First-principles data

MgZnO2 (space group P4/nmm) was studied in PBE, where its density equals 5.098 g/cm³, its mean distance to the nearest neighbour equals 2.127 Å, its lattice constant a equals 3.038 Å, its lattice constant c equals 8.588 Å and its mean distance from the Zn site to its 4 nearest neighbours equals 2.148 Å.
Within PBEsol, ruthenium zirconium niobium nitride (RuZr₂NbN₄) (space group Cmmm, #65) is found to have a density of states within about 0.2 eV of the Fermi level of 0.716 states/eV per atom.
tantalum niobium carbide (TaNbC₂) (space group R-3m, #166) (under biaxial strain of +0.75% in the (0001) plane) was studied in LDA, where its strain normal to the (0001) plane equals -0.568 %.
Within PBEsol, Al₂As₃Ga₂Sb (space group Amm2, #38) (uniaxial strain ∥ [010]: +0.75%) is found to have a longest distance from Sb to its first shell of neighbours of 2.598 Å and a mean transverse strain of -0.188 %.
Within PET-OMat-S (machine-learned potential), In3GaN4 (space group Pc) is found to have a volume of 14.9 Å³/atom.
Within r²SCAN, Ge₄SSe₂Te (space group Pm, #6) (remark: doubtful: it includes the strain energy of another functional's geometry) is found to have an energy of formation of -0.14 eV/atom.
Within HSE06@PBE, Hf₄S₂Se₈Zr (space group P-3m1, #164) is found to have a calculated smallest direct gap of 2.133 eV.
Within rev-vdW-DF2, cesium zirconium tin iodide (Cs₄ZrSnI₁₂) (space group R-3m, #166) (under biaxial strain of +1.5% in the (11-20) plane) is found to have a hole mass (harmonic mean over directions) of 1.024 m_e.